Calculated properties

We ran r2SCAN+rVV10 on monoclinic Y5AsSe5 (space group C2/m) and found that its arsenic electric field gradient (Vzz) is 1.87 ×10²¹ V/m², its arsenic electric field gradient (EFG) asymmetry parameter is 0.52, its size of the As NMR quadrupolar coupling CQ is 14.0 MHz and its As NQR frequency ν_NQR (highest line) is 7.32 MHz.

When SrCu2Ge2 (space group I4/mmm) is calculated with r2SCAN meta-GGA, the strontium electric field gradient (Vzz) is 0.68 ×10²¹ V/m², the strontium electric field gradient (EFG) asymmetry parameter is 0.00, the size of the Sr NMR quadrupolar coupling CQ is 5.02 MHz, the Sr NQR frequency ν_NQR (highest line) is 0.836 MHz, the copper electric field gradient (Vzz) is 0.00 ×10²¹ V/m² and the germanium electric field gradient (Vzz) is 7.35 ×10²¹ V/m².

We ran r2SCAN meta-GGA on triclinic Zn9CuNi2 (space group P-1) and found that its nickel electric field gradient (Vzz) is -1.76 ×10²¹ V/m², its nickel electric field gradient (EFG) asymmetry parameter is 0.51, its size of the Ni NMR quadrupolar coupling CQ is 6.88 MHz, its Ni NQR frequency ν_NQR (highest line) is 3.58 MHz, its copper electric field gradient (Vzz) is -1.67 ×10²¹ V/m² and its copper electric field gradient (EFG) asymmetry parameter is 0.31.

We ran r2SCAN+rVV10 on orthorhombic C14H10CdN6Zn (space group Cccm) and found that its cadmium electric field gradient (Vzz) is -4.63 ×10²¹ V/m², its cadmium electric field gradient (EFG) asymmetry parameter is 0.44, its zinc electric field gradient (Vzz) is 0.95 ×10²¹ V/m², its zinc electric field gradient (EFG) asymmetry parameter is 0.31, its size of the Zn NMR quadrupolar coupling CQ is 2.81 MHz and its Zn NQR frequency ν_NQR (highest line) is 0.827 MHz.

We ran r2SCAN meta-GGA on monoclinic ScCaBO4 (space group P21/m) and found that its calcium electric field gradient (Vzz) is -2.90 ×10²¹ V/m², its calcium electric field gradient (EFG) asymmetry parameter is 0.03, its size of the Ca NMR quadrupolar coupling CQ is 2.86 MHz, its Ca NQR frequency ν_NQR (highest line) is 0.613 MHz, its scandium electric field gradient (Vzz) is 4.06 ×10²¹ V/m² and its scandium electric field gradient (EFG) asymmetry parameter is 0.85.

We ran r2SCAN+rVV10 on KAcTe2 (space group R-3m) and found that its tellurium electric field gradient (Vzz) is 0.053 ×10²¹ V/m² and its tellurium electric field gradient (EFG) asymmetry parameter is 0.00.

When triclinic C16H18ClN3O (space group P-1) is calculated with r2SCAN+rVV10, the oxygen electric field gradient (Vzz) is -14.6 ×10²¹ V/m², the oxygen electric field gradient (EFG) asymmetry parameter is 0.46, the size of the O NMR quadrupolar coupling CQ is 9.07 MHz, the O NQR frequency ν_NQR (highest line) is 2.62 MHz, the chlorine electric field gradient (Vzz) is 34.2 ×10²¹ V/m² and the chlorine electric field gradient (EFG) asymmetry parameter is 0.09.

We ran r2SCAN meta-GGA on PdO2 (space group P42/mnm) and found that its oxygen electric field gradient (Vzz) is -19.3 ×10²¹ V/m², its oxygen electric field gradient (EFG) asymmetry parameter is 0.12, its size of the O NMR quadrupolar coupling CQ is 11.9 MHz and its O NQR frequency ν_NQR (highest line) is 3.57 MHz.

When Y2Nb4Al3C3 (space group C2/c) is calculated with r2SCAN meta-GGA, the yttrium electric field gradient (Vzz) is 4.50 ×10²¹ V/m² and the yttrium electric field gradient (EFG) asymmetry parameter is 0.49.

We ran r2SCAN meta-GGA on orthorhombic Ir3Ni (space group Pmmm) and found that its nickel electric field gradient (Vzz) is -2.69 ×10²¹ V/m², its nickel electric field gradient (EFG) asymmetry parameter is 0.32, its size of the Ni NMR quadrupolar coupling CQ is 10.5 MHz and its Ni NQR frequency ν_NQR (highest line) is 5.35 MHz.

We ran r2SCAN meta-GGA on monoclinic Ca4LuO10B3 (space group Cm) and found that its lutetium electric field gradient (Vzz) is -20.1 ×10²¹ V/m², its lutetium electric field gradient (EFG) asymmetry parameter is 0.24, its size of the Lu NMR quadrupolar coupling CQ is 1699 MHz and its Lu NQR frequency ν_NQR (highest line) is 362 MHz.

We ran r2SCAN+rVV10 on rhombohedral PaY3K4S8 (space group R-3m) and found that its yttrium electric field gradient (Vzz) is 1.82 ×10²¹ V/m² and its yttrium electric field gradient (EFG) asymmetry parameter is 0.57.